According to r2SCAN+rVV10, a shorted capacitor of polar (Pca21) Hf0.5Zr0.5O2 (111) between Ru(0001) electrodes (6 cation planes thick, ordered alloy, hcp Ru strained to fit the film, abrupt single-domain model, polarization counted from cubic fluorite, with Sn in place of all the outermost cations at its top interface, polarized away from the top interface, at the interface that the polarization points away from) (remark: not checked against measurements; the film became distorted at an interface; the film reconstructed here) has an areal density of contacts from the film's O to the electrode's Ru of 15.5 per nm², a shortest length of contacts from the film's O to the electrode's Ru of 2.00 Å, a mean length of contacts from the film's O to the electrode's Ru of 2.11 Å, an areal density of contacts from the film's Sn to the electrode's Ru of 11.0 per nm², a shortest length of contacts from the film's Sn to the electrode's Ru of 2.67 Å and a mean length of contacts from the film's Sn to the electrode's Ru of 3.03 Å.